MnSbS2Cl (space group Pnma), (010) surface, 3.8 Å film by r2SCAN+rVV10 (remark: not the ground state) => electron affinity 3.96 eV
Cu2HgGeSSe3(0 1 0) surface (space group Cm), 8.0 Å thick film by DFT (LDA) => electron affinity 4.63 eV
Ca4ZnO5 (space group I4), (110) surface, 10.4 Å film by DFT-PBEsol => electron affinity 1.24 eV
ThPo2Br2(0 0 1) surface (space group C2/m), 6.7 Å thick film by DFT-r2SCAN => electron affinity 4.10 eV
InScO3 (space group P63/mmc), (11-20) surface, 6.9 Å film by DFT-PBEsol => electron affinity 3.28 eV
Ga4AlP5(11-20) surface (space group R3m), 7.7 Å thick film by DFT-r2SCAN => electron affinity 4.14 eV
CdHg2Te3(0 1 0) surface (space group Cc), 20.7 Å thick film by DFT-PBEsol => electron affinity 4.60 eV
Sc4GaN5(0 1 0) surface (space group Immm), 8.9 Å thick film by DFT (LDA) => electron affinity 3.46 eV
CuInS2(0 1 0) surface (space group Pna21), 15.5 Å thick film by DFT (LDA) => electron affinity 4.86 eV [experiment: CuInS2 (chalcopyrite, I-42d): electron affinity = 4.04 eV]
Ba2ZnSn(0 1 0) surface (space group P21/m), 12.0 Å thick film by HISS => electron affinity 2.45 eV
hexagonal LaBr3(0001) surface, 15.6 Å thick film by DFT-HSE06 => electron affinity 2.67 eV
CsAcSSe(11-20) surface (space group R3m), 6.7 Å thick film by DFT-r2SCAN => electron affinity 1.60 eV
MgHgS2(0 1 0) surface (space group Pmc21), 14.0 Å thick film by HSEsol => electron affinity 4.51 eV
monoclinic La2MnNiO6(0 1 0) surface, 5.4 Å thick film by DFT-r2SCAN => electron affinity 4.51 eV
Rb2CuAuCl2Br4(1 0 0) surface (space group I4/mmm), 3.7 Å thick film by DFT-HSE06 => electron affinity 4.92 eV
Ga4AlN3P2 (space group C2), (100) surface, 7.7 Å film by DFT-HSE06 (remark: doubtful: the cells may differ in a second way, such as a distortion that only some of them made, so their differences needn't come from the stated change) => electron affinity 4.49 eV
PbVO3Cl(0 0 1) surface (space group Pnma), 10.7 Å thick film by HISS+SOC => electron affinity 5.04 eV
Li2BaSiTe4(1 0 0) surface (space group I-42m), 7.5 Å thick film by DFT-r2SCAN => electron affinity 3.82 eV
Sr2CdSb2 (space group Cmc21), (100) surface, 7.1 Å film by HISS => electron affinity 3.30 eV
Li2CaAg2P2 (space group R-3m), (10-11) surface, 3.6 Å film by r2SCAN+D4+SOC => electron affinity 2.99 eV
Hg2SnSiAs4 (space group I-4), (100) surface, 6.0 Å film by DFT-HSE06 => electron affinity 3.78 eV
SnInSbTe4 (space group R3m), nanosheet, 2 ML by rev-vdW-DF2 (remark: doubtful) => electron affinity 5.28 eV
PbSnS2(10-10) surface (space group P-3m1), 11.9 Å thick film by HISS => electron affinity 3.82 eV
Cs2SnCl3Br(1 0 0) surface (space group I4mm), 8.2 Å thick film by PBEsol+D3 => electron affinity 2.41 eV
HgGeS, thin film exposing the (11-20) face, about 9 Å thick, with silicon in place of the outermost germanium by SOGGA => electron affinity 4.61 eV
antifluorite Mg2Ge(1 1 0) surface, 6.7 Å thick film by DFT (LDA) (remark: doubtful: the k-points may have missed a band edge, or a crossing of bands) => electron affinity 4.24 eV
SiGe(1 0 0) surface (space group C2), 12.3 Å thick hydrogen-passivated film by DFT-r2SCAN => electron affinity 3.52 eV
Sc2Zn2O5(10-10) surface (space group P-3m1), 11.0 Å thick film by DFT-r2SCAN => electron affinity 3.36 eV
In4GaAs4Sb(1 0 0) surface (space group I-4m2), 8.6 Å thick film by DFT-HSE06 => electron affinity 3.83 eV
Cd2SeTe(1 0 0) surface (space group Pmn21), 6.7 Å thick film by DFT-PBEsol => electron affinity 3.95 eV
In2ZrI6 (space group R-3), nanosheet, 4 ML by r2SCAN+rVV10 => electron affinity 4.20 eV
SrGa2Si2 (space group P-3m1), (11-20) surface, 4.2 Å film by sX-LDA (remark: doubtful: this k-mesh is coarse for a metal) => electron affinity 3.48 eV